Simulation summary

Calculations on an O atom (bonded to 3 In and 1 Zn; 2.56 Å from the defect) at an O vacancy holding one H (charge -1; as H on metal; the missing O was bonded to 2 In, 1 Ga and 1 Zn; nearest metals In at 1.8 Å, In at 1.9 Å, In at 2.7 Å, In at 3.3 Å and Ga at 3.6 Å) in amorphous oxide with a metal composition of In:Ga:Zn = 5:1:3 with r²SCAN (remark: not checked against measurements; a learned potential made the glass; it may ionize in a larger cell; metals trap two of the electrons, and in HSE06 such forms are almost never as stable as charge +1; without the cell's charged background, about 0.2 eV higher per unit of positive charge; with the core hole its sign may differ) yield an initial-state O 1s binding energy relative to the average for oxygen in the defect-free film of 0.00 eV and an initial-state contribution to the O 1s binding energy shift, referenced to the same atom with no defect present of -0.08 eV. With r²SCAN, we obtain for an O atom (bonded to 1 In and 2 Ga; 3.31 Å from the defect) at an O vacancy (charge +2; the missing O was bonded to 1 In and 2 Ga; nearest metals Ga at 1.7 Å, Ga at 1.8 Å, In at 2.1 Å, Ga at 3.0 Å and Ga at 3.2 Å) in a-In-Ga-O (cation ratio In:Ga = 1:1) (remark: not checked against measurements; a learned potential made the glass; without the cell's charged background, about 0.2 eV higher per unit of positive charge; with the core hole its sign may differ) an initial-state O 1s binding energy relative to the average for oxygen in the defect-free film of 0.12 eV and an initial-state contribution to the O 1s binding energy shift, referenced to the same atom with no defect present of 0.03 eV. Calculations on an O atom (bonded to 3 In; 3.68 Å from the defect) at interstitial H (charge -1; as a hydroxyl; nearest metals Zn at 2.5 Å, Zn at 2.6 Å, In at 2.6 Å, In at 2.8 Å and Ga at 2.9 Å) in amorphous InGaZnO<sub>4</sub> with r²SCAN (remark: not checked against measurements; a learned potential made the glass; metals trap two of the electrons, and in HSE06 such forms are almost never as stable as charge +1; includes a lasting rearrangement of the glass; without the cell's charged background, about 0.2 eV higher per unit of positive charge; with the core hole its sign may differ) yield an initial-state O 1s binding energy relative to the average for oxygen in the defect-free film of -0.56 eV and an initial-state contribution to the O 1s binding energy shift, referenced to the same atom with no defect present of -0.28 eV. Calculations on an O atom (bonded to 3 In and 1 Zn; 3.44 Å from the defect) at an O vacancy holding two H (charge +2; as one H on metal and a hydroxyl; the missing O was bonded to 4 In; nearest metals In at 2.0 Å, In at 2.3 Å, In at 2.4 Å, In at 2.7 Å and In at 3.6 Å) in amorphous oxide with a metal composition of In:Ga:Zn = 2:1:1 with r²SCAN (remark: not checked against measurements; a learned potential made the glass; without the cell's charged background, about 0.2 eV higher per unit of positive charge; with the core hole its sign may differ) yield an initial-state O 1s binding energy relative to the average for oxygen in the defect-free film of 0.18 eV and an initial-state contribution to the O 1s binding energy shift, referenced to the same atom with no defect present of 0.36 eV. Calculations on an O atom (neighbours Zn at 1.97 Å (which has 4 O), In at 2.17 Å (6 O), In at 2.17 Å (6 O), In at 2.22 Å (5 O)) in amorphous In-Zn oxide (In:Zn = 1:1) (defect-free, quenched sample 3) with r²SCAN (remark: not checked against measurements; a learned potential made the glass) yield an initial-state O 1s binding energy relative to the average for oxygen in the defect-free film of -0.06 eV. With r²SCAN, we obtain for an O atom (bonded to 2 In and 2 Zn; 3.65 Å from the defect) at an O vacancy (charge +2; the missing O was bonded to 3 In and 1 Ga; nearest metals Ga at 2.2 Å, In at 2.3 Å, In at 2.4 Å, In at 2.5 Å and Zn at 3.2 Å) in amorphous In-Ga-Zn oxide (In:Ga:Zn = 3:1:2) (remark: not checked against measurements; a learned potential made the glass; without the cell's charged background, about 0.2 eV higher per unit of positive charge; with the core hole its sign may differ) an initial-state O 1s binding energy relative to the average for oxygen in the defect-free film of -0.07 eV and an initial-state contribution to the O 1s binding energy shift, referenced to the same atom with no defect present of 0.23 eV. Calculations on an O atom (bonded to 1 In, 1 Ga and 2 Zn; 3.76 Å from the defect) at interstitial H (charge -1; as a hydroxyl; nearest metals Zn at 2.4 Å, Zn at 2.6 Å, In at 2.7 Å, In at 2.7 Å and Zn at 2.8 Å) in amorphous oxide with a metal composition of In:Ga:Zn = 2:1:3 with r²SCAN (remark: not checked against measurements; a learned potential made the glass; it may ionize in a larger cell; metals trap two of the electrons, and in HSE06 such forms are almost never as stable as charge +1; includes a lasting rearrangement of the glass; without the cell's charged background, about 0.2 eV higher per unit of positive charge; with the core hole its sign may differ) yield an initial-state O 1s binding energy relative to the average for oxygen in the defect-free film of 0.46 eV and an initial-state contribution to the O 1s binding energy shift, referenced to the same atom with no defect present of -0.17 eV. With r²SCAN, we obtain for an O atom (bonded to 2 Ga and 1 Zn; to 3 Ga and 1 Zn without the defect; 1.91 Å from the defect) at an O vacancy (charge +2; the missing O was bonded to 1 Ga and 2 Zn; nearest metals Ga at 1.9 Å, Zn at 2.9 Å, Ga at 2.9 Å, Zn at 3.0 Å and Zn at 3.1 Å) in a-Ga-Zn-O (cation ratio Ga:Zn = 2:1) (remark: not checked against measurements; a learned potential made the glass; without the cell's charged background, about 0.2 eV higher per unit of positive charge; with the core hole its sign may differ) an initial-state O 1s binding energy relative to the average for oxygen in the defect-free film of -0.38 eV and an initial-state contribution to the O 1s binding energy shift, referenced to the same atom with no defect present of 0.11 eV. Calculations on an O atom (bonded to 1 In, 1 Ga and 2 Zn; to 1 Ga and 2 Zn without the defect; 3.51 Å from the defect) at an O vacancy holding two H (charge +2; as one H on metal and a hydroxyl; the missing O was bonded to 3 In; nearest metals In at 2.1 Å, In at 2.5 Å, Zn at 2.8 Å, In at 2.9 Å and Zn at 3.4 Å) in amorphous oxide with a metal composition of In:Ga:Zn = 4:2:3 with r²SCAN (remark: not checked against measurements; a learned potential made the glass; without the cell's charged background, about 0.2 eV higher per unit of positive charge; with the core hole its sign may differ) yield an initial-state O 1s binding energy relative to the average for oxygen in the defect-free film of 0.77 eV and an initial-state contribution to the O 1s binding energy shift, referenced to the same atom with no defect present of 0.86 eV. With r²SCAN, we obtain for an O atom (neighbours Ga at 1.82 Å (which has 3 O), Ga at 1.89 Å (4 O), Zn at 1.93 Å (3 O); 2.92 Å from the defect) at an O vacancy (charge +2; the missing O was bonded to 2 Ga and 2 Zn; nearest metals Ga at 2.5 Å, Zn at 2.6 Å, Zn at 3.0 Å, Ga at 3.1 Å and Zn at 3.1 Å) in a-Ga-Zn-O (cation ratio Ga:Zn = 1:1) (remark: not checked against measurements; a learned potential made the glass; without the cell's charged background, about 0.2 eV higher per unit of positive charge; with the core hole its sign may differ) an initial-state O 1s binding energy relative to the average for oxygen in the defect-free film of 0.95 eV and an initial-state contribution to the O 1s binding energy shift, referenced to the same atom with no defect present of 0.58 eV. With r²SCAN, we obtain for an O atom (bonded to 4 Zn; 3.18 Å from the defect) at an O vacancy holding two H (charge +2; as one H on metal and a hydroxyl; the missing O was bonded to 2 In and 2 Zn; nearest metals Zn at 1.9 Å, In at 2.0 Å, In at 2.3 Å, Zn at 3.0 Å and Zn at 3.5 Å) in a-In-Zn-O (cation ratio In:Zn = 1:2) (remark: not checked against measurements; a learned potential made the glass; without the cell's charged background, about 0.2 eV higher per unit of positive charge; with the core hole its sign may differ) an initial-state O 1s binding energy relative to the average for oxygen in the defect-free film of 0.62 eV and an initial-state contribution to the O 1s binding energy shift, referenced to the same atom with no defect present of 0.23 eV. Calculations on an O atom (bonded to 3 Ga; 2.71 Å from the defect) at interstitial H (charge +1; as a hydroxyl; nearest metals Ga at 2.5 Å, Ga at 2.6 Å, Ga at 2.6 Å, Ga at 3.2 Å and Ga at 3.3 Å) in amorphous Ga2O3 with r²SCAN (remark: not checked against measurements; a learned potential made the glass; without the cell's charged background, about 0.2 eV higher per unit of positive charge; with the core hole its sign may differ) yield an initial-state O 1s binding energy relative to the average for oxygen in the defect-free film of 0.71 eV and an initial-state contribution to the O 1s binding energy shift, referenced to the same atom with no defect present of 0.07 eV. With r²SCAN, we obtain for an O atom (neighbours In at 2.06 Å (which has 5 O), In at 2.07 Å (6 O), In at 2.12 Å (6 O)) in amorphous In<sub>2</sub>O<sub>3</sub> (melt-quench model no. 4, without defects) (remark: not checked against measurements; a learned potential made the glass) an initial-state O 1s binding energy relative to the average for oxygen in the defect-free film of -0.53 eV. With r²SCAN, we obtain for an O atom (bonded to 3 Ga; 3.99 Å from the defect) at an O vacancy holding one H (charge +1; as H on metal; the missing O was bonded to 3 Ga; nearest metals Ga at 1.8 Å, Ga at 1.8 Å, Ga at 2.2 Å, Ga at 3.5 Å and Ga at 3.9 Å) in a-In-Ga-O (cation ratio In:Ga = 1:5) (remark: not checked against measurements; a learned potential made the glass; without the cell's charged background, about 0.2 eV higher per unit of positive charge; with the core hole its sign may differ) an initial-state O 1s binding energy relative to the average for oxygen in the defect-free film of 0.51 eV and an initial-state contribution to the O 1s binding energy shift, referenced to the same atom with no defect present of 0.45 eV. Calculations on an O atom (bonded to 1 Ga and 2 Zn; 3.40 Å from the defect) at an O vacancy (charge 0; the missing O was bonded to 2 In and 1 Ga; nearest metals In at 2.0 Å, In at 2.4 Å, Ga at 2.6 Å, Zn at 3.1 Å and In at 3.8 Å) in amorphous oxide with a metal composition of In:Ga:Zn = 1:1:2 with r²SCAN (remark: not checked against measurements; a learned potential made the glass; with the core hole its sign may differ) yield an initial-state O 1s binding energy relative to the average for oxygen in the defect-free film of -0.12 eV and an initial-state contribution to the O 1s binding energy shift, referenced to the same atom with no defect present of 0.16 eV. With r²SCAN, we obtain for an O atom (bonded to 2 Ga and 2 Zn; to 2 Ga and 1 Zn without the defect; 2.56 Å from the defect) at an O vacancy (charge +2; the missing O was bonded to 2 Ga and 1 Zn; nearest metals Ga at 1.8 Å, Zn at 2.0 Å, Ga at 2.7 Å, Zn at 3.0 Å and Zn at 3.5 Å) in amorphous oxide with a metal composition of In:Ga:Zn = 1:3:6 (remark: not checked against measurements; a learned potential made the glass; includes a lasting rearrangement of the glass; without the cell's charged background, about 0.2 eV higher per unit of positive charge; with the core hole its sign may differ) an initial-state O 1s binding energy relative to the average for oxygen in the defect-free film of 0.40 eV and an initial-state contribution to the O 1s binding energy shift, referenced to the same atom with no defect present of 0.41 eV.